First-principles data

At the DFT (r2SCAN) level, YNbB3 in P21/m, No. 11 shows a C44 of 158 GPa, a C55 of 130 GPa, a C66 of 180 GPa, a C15 of -21.0 GPa, a C25 of 13.0 GPa and a C35 of 39.2 GPa.

At the r²SCAN+rVV10 level, C10H5Cl4NS2 in P21, No. 4 shows a VB1–VB2 splitting of 0.12 eV.

At the DFT (r2SCAN) level, Au12In3Al in P4/mmm, No. 123 shows a C_abs/V of a small sphere in water (400–700 nm) of 24 μm²/μm³ and a C_abs/V of a small sphere in water (700–1350 nm) of 2.7 μm²/μm³.

At the DFT (r2SCAN) level, LaPd2PtGe in I4mm, No. 107 shows a formation energy from the elements of -0.92 eV per atom.